* Mo(110), with half a layer of O in threefold hollows (2×1), surface Mo atom (bonded to O and 10 Mo, and to C of the adsorbate; 1.1 Å below the adsorbate-free surface's top heavy atom; one of 2 alike) beside the adsorbed product of the step InMe3 → InMe2* + Me*, coverage 0.89 per nm²: r2SCAN+rVV10 (remark: the product may have lower forms) Mo–O bond length 2.07 Å, smallest bond length d(Mo–Mo) 2.60 Å, d_max(Mo–Mo) 3.21 Å, molybdenum–carbon bond distance to the adsorbate 2.65 Å
* hydroxylated MgO(111), with 13.1 bridging OH per nm², Mo atom (bonded to 2 O and 2 Cl, and to O of the surface) of intact adsorbed MoO2Cl2, coverage 1.09 per nm²: r2SCAN+rVV10 (remark: a bond of the surface opens) Mo–O bond length 1.70 Å, minimum Mo–Cl bond length 2.31 Å, largest bonded Mo–Cl distance 2.42 Å, bond length between adsorbate Mo and surface O 2.09 Å, perpendicular height above the outermost heavy atom of the adsorbate-free substrate 2.6 Å